DFT results

r2SCAN + SOC gives ZrV(PO₄)₂ (space group C2/m) a magnetic anisotropy constant of 0.015 MJ/m³ and a magnetic anisotropy energy of 0.014 meV per magnetic atom.
r2SCAN + SOC predicts that MgMnRuGa (space group F-43m) has a magnetic anisotropy constant of -0.20 MJ/m³ and a magnetic anisotropy energy of -0.073 meV per magnetic atom.
r2SCAN + SOC predicts that TiFeNi₂ (space group P4/mmm) has a magnetic anisotropy constant of 0.23 MJ/m³, a magnetic anisotropy energy of 0.068 meV per magnetic atom, a magnetic anisotropy field of 1.3 T, a magnetic hardness parameter of 1.18 and a bound on the energy product of 42 kJ/m³.
r2SCAN + SOC predicts that BaCoP (space group P4/nmm) has a magnetic anisotropy constant of -0.14 MJ/m³ and a magnetic anisotropy energy of -0.062 meV per magnetic atom.
r2SCAN + SOC predicts that Co₂Ni₅Ir₂ (space group P1̄) has a magnetic anisotropy constant of 3.65 MJ/m³, a magnetic anisotropy energy of 0.34 meV per magnetic atom, a magnetic anisotropy field of 9.4 T, a magnetic hardness parameter of 2.20 and a bound on the energy product of 188 kJ/m³.
r2SCAN + SOC gives Na₂MnRh₂Se₆ (space group C2/m) a magnetic anisotropy constant of 0.021 MJ/m³ and a magnetic anisotropy energy of 0.032 meV per magnetic atom.
r2SCAN + SOC predicts that Fe₂Rh₄GaAl (space group P4/mmm) has a magnetic anisotropy constant of -0.26 MJ/m³ and a magnetic anisotropy energy of -0.086 meV per magnetic atom.
r2SCAN + SOC gives FePd5Pt6 (space group Cmmm) a magnetic anisotropy constant of 3.43 MJ/m³, a magnetic anisotropy energy of 3.8 meV per magnetic atom and a magnetic anisotropy field of 19 T.